Calculated properties

Q: What does transition-state theory on CCSD(T)//ωB97M-V give for the gas-phase reaction TiCl3(StBu) → TiCl3(SH) + Me2C=CH2 (remark: not checked against measurements; a lower saddle may have been missed)?
A: The log10 of the high-pressure rate constant in s⁻¹ (200 °C) is -3.4, the log10 of the high-pressure rate constant in s⁻¹ (300 °C) is -0.4 and the log10 of the high-pressure rate constant in s⁻¹ (400 °C) is 1.7.

Q: What does transition-state theory on ωB97M-V//PBE0-D3(BJ) give for the gas-phase reaction AlH2Br → AlH + HBr (remark: not checked against measurements)?
A: The log10 of the high-pressure rate constant in s⁻¹ (200 °C) is -17.6, the log10 of the high-pressure rate constant in s⁻¹ (300 °C) is -12.1 and the log10 of the high-pressure rate constant in s⁻¹ (400 °C) is -8.2.

Task: estimate the transition-state theory on ωB97M(2)//PBE0-D3(BJ) result for the gas-phase reaction ZnH(NEt2) → ZnH(NHEt) + C2H4 (remark: not checked against measurements).
Answer: log10 of the high-pressure rate constant in s⁻¹ (200 °C) -16.8, log10 of the high-pressure rate constant in s⁻¹ (300 °C) -11.5 and log10 of the high-pressure rate constant in s⁻¹ (400 °C) -7.7

Task: estimate the transition-state theory on r2SCAN-D4//PBE0-D3(BJ) result for the gas-phase reaction Be(NMe2)2 → BeH(NMe2) + MeN=CH2 (remark: not checked against measurements; the saddle lies below the separated products).
Answer: log10 of the high-pressure rate constant in s⁻¹ (200 °C) -3.8, log10 of the high-pressure rate constant in s⁻¹ (300 °C) -0.7 and log10 of the high-pressure rate constant in s⁻¹ (400 °C) 1.5

Q: What does transition-state theory on r2SCAN-D4//PBE0-D3(BJ) give for the gas-phase reaction Al(NiPr2)3 → AlH(NiPr2)2 + iPrN=CMe2 (remark: not checked against measurements; the saddle lies below the separated products)?
A: The log10 of the high-pressure rate constant in s⁻¹ (200 °C) is -1.0, the log10 of the high-pressure rate constant in s⁻¹ (300 °C) is 1.4 and the log10 of the high-pressure rate constant in s⁻¹ (400 °C) is 3.1.

Q: What does transition-state theory on ωB97M-V//PBE0-D3(BJ) give for the gas-phase reaction GeH3I → GeH2 + HI (remark: not checked against measurements; the saddle lies below the separated products)?
A: The log10 of the high-pressure rate constant in s⁻¹ (200 °C) is -7.6, the log10 of the high-pressure rate constant in s⁻¹ (300 °C) is -3.7 and the log10 of the high-pressure rate constant in s⁻¹ (400 °C) is -0.9.

Task: estimate the transition-state theory on PBE0-D3(BJ) result for the gas-phase reaction InH2(SH) → InH + H2S (remark: not checked against measurements).
Answer: log10 of the high-pressure rate constant in s⁻¹ (200 °C) -6.7, log10 of the high-pressure rate constant in s⁻¹ (300 °C) -3.2 and log10 of the high-pressure rate constant in s⁻¹ (400 °C) -0.6

Q: What does transition-state theory on r2SCAN-D4//PBE0-D3(BJ) give for the gas-phase reaction B(nBu)Cl2 → BHCl2 + C4H8 (C4H8: 1-butene) (remark: not checked against measurements)?
A: The log10 of the high-pressure rate constant in s⁻¹ (200 °C) is -3.9, the log10 of the high-pressure rate constant in s⁻¹ (300 °C) is -0.9 and the log10 of the high-pressure rate constant in s⁻¹ (400 °C) is 1.2.